crystal; symmetry; system; functional; result
Ta5W4C10; P-1; -; DFT-r2SCAN; formation energy -0.18 eV per atom
cubic Cd9Se2Te7; F-43m; -; DFT-HSE06; calculated band gap 0.96 eV
triclinic Al2S5SiTe2Tl4; P-1; -; DFT-HSE06; "calculated least direct gap 1.28 eV; calculated band gap with spin-orbit coupling 1.03 eV"
Mn2FeN3; I4/mmm; (103) surface; DFT-r2SCAN; surface energy 1.79 J/m²
orthorhombic AlAs5Si2V4; Cmm2; -; DFT-r2SCAN; volume 14.8 Å³ per atom
MoSeS; P-3m1; -; rev-vdW-DF2; volume 19.4 Å³ per atom
tetragonal K3Mn2O8Si2; P-4; -; r2SCAN+U; volume 15.0 Å³ per atom
tetragonal Ba6Lu2O18Ta3Tl; I4/m; -; DFT-r2SCAN; calculated band gap 3.10 eV